First-principles data

Crystal  System  Theory  Remark  Kinetic energy left in the outward centre-of-mass motion of HfO$_{2}$ once free of the surface, estimated for a recoil of 22.56 eV [eV]
monoclinic-phase HfO$_{2}$ ($\bar{1}$11), bare prior to replacing O with 2 Cl (3.1 per square nanometre)  recoil ejection of Hf from the surface, Hf launched straight out along the surface normal, 5×Hf-O + 1×Hf-Cl bonds, 2.63 Å under the highest atom, A = 1.31 nm², T = 0 K  r²SCAN molecular dynamics  not checked against measurements; may be off, as the trajectory didn't conserve energy well  0.03